DFT results

1. Rh/Rh(111), single adatom at an A-type step with alternating Rh and Ge edge atoms: RPBE (remark: the same calculation in r2SCAN+rVV10 missed its lab check on metal adatoms; the adatom is metastable, as it's lower once it enters or rearranges the surface; the added element's arrangement is assumed) adatom adsorption energy at the lower step edge, referenced to the isolated atom (negative if bound) -4.648 eV
2. one adsorbed Mo atom at a step along the close-packed direction of Mo(110) with an alternating Mo–Mg edge: DFT-PBEsol (remark: the same calculation in r2SCAN+rVV10 missed its lab check on metal adatoms; the adatom is metastable, as it's lower once it enters or rearranges the surface; the added element's arrangement is assumed) adatom adsorption energy at the lower step edge, referenced to the isolated atom (negative if bound) -6.617 eV
3. Cu/Cu(111), single adatom at a B-type step with alternating Cu and W edge atoms: DFT-PBEsol (remark: the same calculation in r2SCAN+rVV10 missed its lab check on metal adatoms; the adatom is partly embedded, or the surface buckles under it; the added element's arrangement is assumed) adatom adsorption energy at the lower step edge, referenced to the isolated atom (negative if bound) -4.077 eV
4. Ir/Ir(111), single adatom at a B-type step with alternating Ir and Ge edge atoms: RPBE (remark: the same calculation in r2SCAN+rVV10 missed its lab check on metal adatoms; the adatom is metastable, as it's lower once it enters or rearranges the surface; the added element's arrangement is assumed) adatom adsorption energy at the lower step edge, referenced to the isolated atom (negative if bound) -5.567 eV
5. single iridium adatom at an A-type step, with its square microfacet, on Ru(0001): DFT-PBEsol (remark: the same calculation in r2SCAN+rVV10 missed its lab check on metal adatoms) adatom adsorption energy at the lower step edge, referenced to the isolated atom (negative if bound) -8.199 eV
6. a single Au adatom at an A step (with a square microfacet) of Al(111): r2SCAN+rVV10 (remark: this method missed its lab check on metal adatoms) adatom adsorption energy at the lower step edge, referenced to the isolated atom (negative if bound) -4.525 eV
7. lone Pt adatom at a B-type step edge on the Pt(111) surface: RPBE (remark: the same calculation in r2SCAN+rVV10 missed its lab check on metal adatoms; the program warned about an electronic state) adatom adsorption energy at the lower step edge, referenced to the isolated atom (negative if bound) -4.355 eV